crystal & space group & case & theory & energy of substitution [eV] \\
\hline
VPt3S4Se4 & - & In-for-Pt substitution (next to 3 S and 3 Se) in a sheet, 1-in-9 replacement & DFT (r2SCAN) & 0.01 \\
Re3As7 & Im-3m & Sn-for-As substitution (next to 1 As and 3 Re), 1-in-28 replacement & PET-OMat-S (machine-learned potential) & 0.35 \\